First-principles data

DFT (r2SCAN) run on tetragonal intermetallic ThHg6 (P4/mmm), (100)-oriented surface finished: E_surf = 0.60 J/m²
r²SCAN+rVV10 run on galena (PbS), (210)-oriented surface finished: E_surf = 0.44 J/m²
DFT (r2SCAN) run on CaRhIn4 (Pmma), (001) surface finished: E_surf = 0.86 J/m²
DFT (r2SCAN) run on tetragonal Ag2 Ge1 Hg1 S4 (I-42m), (101)-oriented surface finished: E_surf = 0.32 J/m²
DFT (r2SCAN) run on Sc3Bi2Te (I4/mmm), (110) surface finished: E_surf = 0.46 J/m²
DFT (r2SCAN) run on Zn2Al2S5 (C2), (221) surface finished: E_surf = 0.68 J/m²
DFT (r2SCAN) run on monoclinic Sc5 Si1 Te5 (C2/m), (001)-oriented surface finished: E_surf = 0.52 J/m²
DFT (r2SCAN) run on tetragonal magnesium beryllium telluride (MgBeTe2) (I-42d), (103)-oriented surface finished: E_surf = 0.49 J/m²
DFT (r2SCAN) run on In3AlSb4 (P-43m), (310) surface finished: E_surf = 0.59 J/m²
DFT (r2SCAN) run on rhombohedral intermetallic La2Mn2Co15 (R-3m), (10-11)-oriented surface finished: E_surf = 1.67 J/m²
r²SCAN+rVV10 run on monoclinic scandium tin telluride (Sc5SnTe5) (C2/m), (20-1)-oriented surface finished: E_surf = 0.63 J/m²
DFT (r2SCAN) run on CuInSnS4 (Imma), (121) surface finished: E_surf = 0.47 J/m²